crystal	symmetry	case	method	remark	result
cubic Y2O3	Ia-3	Al on Y's site next to N on O's site, charge +3, C1 symmetry, local vibrational mode: the 2nd highest of 6	RPBE at r²SCAN's lattice	its lab check passed, but had no case like this	ω_harm 745 cm-1
amorphous InGaZnO_x (In/Ga/Zn molar ratio 1/4/1)	-	Ga atom (bonded to 4 O; 3.50 Å from the defect) at interstitial H (charge -1; as H on metal; nearest metals Ga at 1.6 Å, Ga at 2.1 Å, In at 3.1 Å, Ga at 3.3 Å and Ga at 3.4 Å)	r2SCAN meta-GGA	not checked against measurements; a learned potential made the glass; usually not the lowest form at this charge; includes a lasting rearrangement of the glass; without the cell's charged background, about 0.2 eV higher per unit of positive charge; with the core hole its sign may differ	initial-state chemical shift of the Ga 1s binding energy from its mean in the defect-free film 0.21 eV; change in the atom's initial-state Ga 1s binding energy on introducing the defect 0.06 eV
amorphous In-Ga mixed oxide with a molar In-to-Ga ratio of 3:1	-	In atom (bonded to 6 O; to 7 O without the defect; 2.53 Å from the defect) at an O vacancy (charge 0; the missing O was bonded to 2 In and 2 Ga; nearest metals Ga at 1.5 Å, Ga at 1.7 Å, In at 2.5 Å, In at 2.7 Å and In at 3.6 Å)	r2SCAN meta-GGA	such values missed their lab check, which had only other elements; a learned potential made the glass	QCC C_Q for In-115 225 MHz; electric-field-gradient (EFG) asymmetry η 0.36
α-Al2O3	R-3c	Mg on Al's site next to N on O's site, charge +3, spin 1/2, about C1 symmetry, nucleus: Al with 5 O at 1.73 to 1.92 Å, 2.34 Å from the atom with the most spin	r²SCAN on HSE06 geometries	-	²⁷Al quadrupolar coupling constant -5.15 MHz; spin density integrated over the atom's Voronoi cell 0.009 electrons
amorphous In-Zn mixed oxide with a molar In-to-Zn ratio of 2:1	-	In atom (neighbours O at 2.06, 2.10, 2.16 and 2.20 Å; H at 1.92 Å; nearest metal Zn at 2.93 Å; 1.92 Å from the defect) at an O vacancy holding one H (charge +1; as H on metal; the missing O was bonded to 3 In and 1 Zn; nearest metals In at 2.1 Å, Zn at 2.4 Å, In at 2.6 Å, In at 2.7 Å and In at 3.0 Å)	r2SCAN meta-GGA	such values missed their lab check, which had only other elements; a learned potential made the glass; includes a lasting rearrangement of the glass	QCC C_Q for In-115 -179 MHz; electric-field-gradient (EFG) asymmetry η 0.79
wurtzite AlN	P63mc	O on N's site next to O on N's site, charge +1, spin 1/2, about Cs symmetry, nucleus: N with 4 Al at 1.88 Å, 3.59 Å from the atom with the most spin	DD-PBE0 on HSE06 geometries	this charge is never the stable one	¹⁴N isotropic hyperfine coupling constant 37.5 MHz; ¹⁴N anisotropic hyperfine constant b (A∥ = a + 2b) 3.03 MHz; ¹⁴N nuclear quadrupole coupling constant 0.14 MHz; spin density integrated over the atom's Voronoi cell 0.075 electrons
reaction SiH3N(CH3)2* → SiH2N(CH3)2* + H* on Si-terminated PtSi(011) (axes b < a < c) precovered with 3.8 CH2CHCH2 per nm²	-	slab area 1.58 × 10⁻¹⁴ cm² per cell	r²SCAN+rVV10//rev-vdW-DF2	the same calculation in rev-vdW-DF2 missed its lab check on clean surfaces' barriers; it binds differently on the clean surface	transition-state energy relative to that on the clean surface, both referenced to the gas phase 1.11 eV
amorphous InGaZnO₄ quenched at 3 K/ps	-	Zn atom (bonded to 4 O; to 5 O without the defect; 3.30 Å from the defect) at interstitial H (charge +1; as a hydroxyl; nearest metals Ga at 2.3 Å, Ga at 2.6 Å, In at 2.8 Å, Zn at 2.9 Å and In at 3.0 Å)	r2SCAN meta-GGA	not checked against measurements; a learned potential made the glass; includes a lasting rearrangement of the glass; without the cell's charged background, about 0.2 eV higher per unit of positive charge; with the core hole its sign may differ	initial-state chemical shift of the Zn 1s binding energy from its mean in the defect-free film -0.24 eV; change in the atom's initial-state Zn 1s binding energy on introducing the defect -0.23 eV
C	Fd3̄m	substitutional gold dopant, charge +2, spin 1/2, about C3v symmetry, nucleus: C with 4 C at 1.52 to 1.55 Å, 2.25 Å from the atom with the most spin, mean of 3 alike	PBEsol on HSE06 geometries	-	carbon-13 contact hyperfine coupling 28.9 MHz; dipolar ¹³C hyperfine coupling constant T (A∥ = a_iso + 2T) 4.69 MHz; spin density integrated over the atom's Voronoi cell 0.036 electrons
polar orthorhombic HfO₂	Pca2₁	complex formed by a hydrogen interstitial defect and scandium at the hafnium position, q = -1, S = 1/2, approximately C1 symmetry	r²SCAN on HSE06 geometries	this charge is never the stable one; the electron may be partly the host's own	total spin population on the H atoms 0.25 electrons; total spin population on the Hf atoms 0.42 electrons; total spin population on the O atoms 0.33 electrons; total spin population on the Sc atoms 0.01 electrons
Ru(0001)-(1×1)-H with H in all fcc hollows	-	surface Ru atom (bonded to 4 H and 9 Ru, and to Si of the adsorbate; 0.3 Å above the adsorbate-free surface's top heavy atom; one of 2 alike) beside intact adsorbed SiH2(NHtBu)2, surface coverage 0.63 nm⁻²	RPBE ΔSCF on r²SCAN+rVV10 geometries	its lab check passed, but had no case like this; at best metastable, as a reacted form is lower	Ru 3d5/2 BE (vs. EF, one-point calibration to experiment) 279.95 eV; XPS chemical shift of Ru 3d5/2 from the substrate component -0.05 eV
Cl transfer from adsorbed SiH₂Cl₂ to the surface, leaving adsorbed SiH₂Cl, on Si-terminated C54-TiSi₂(111) already bearing 1.7 C₆H₆ per square nanometer	-	slab area 1.82 × 10⁻¹⁴ cm² per cell	harmonic transition-state theory on optB88-vdW//rev-vdW-DF2	the same calculation in rev-vdW-DF2 missed its lab check on clean surfaces' barriers; the saddle has no imaginary mode on a rigid slab	log10 kb (s⁻¹ per site, unit coverages) at 300 °C 7.9; decadic logarithm of the reactive sticking coefficient at 300 °C in the absence of blocking by the layer 0.0
reaction RhF6(g) + 5 SiH2I2(g) → RhSi(s) + 3/2 SiF4(g) + 5/2 SiI4(g) + 5 H2(g)	-	-	CCSD(T) with measured sublimation enthalpies and rev-vdW-DF2's formation energy of the solid	-	ΔH(298 K) of reaction -20.76 eV
perovskite superlattice with BaTiO₃ and BaZrO₃ layered parallel to the (111) plane	-	repeating sequence of 1 then 1 cation planes, unstressed cell	DFT-LDA	not checked against measurements	energy of formation from the perovskites, 0.5 BaTiO₃ + 0.5 BaZrO₃ -11.6 meV per formula unit
α-cristobalite SiO2(101) with 4.9 single silanols per nm²	-	reaction Ga-O-H* + ZrCl4 → Ga-O-ZrCl3* + HCl (next cycle's ligand exchange; following O-H* + GaMe3 → O-GaMe2* + CH4 and then O-GaMe2* + H2O → O-GaMe(OH)* + CH4 and then O-GaMe(OH)* + H2O → O-Ga(OH)2* + CH4; the grafted Ga is bonded to one O and one OH of the surface), 1.63 nm² cell	r²SCAN+rVV10	the starting surface has a lower form; so low a frequency is only rough	lower bound on the magnitude of the TS imaginary frequency 106 cm-1
adsorbed antimony cluster of 3 atoms on clean GaAs(110)	-	lowest-energy isomer identified, without surface reaction	rev-vdW-DF2	the same calculation in r2SCAN+rVV10 missed its lab check	binding energy per atom relative to isolated adatoms (positive = bound) 0.52 eV; binding energy of one atom to the rest of the adsorbed cluster, relative to an isolated adatom (positive if bound) 0.77 eV; mean adsorption energy per atom relative to free atoms (positive = exothermic) 2.62 eV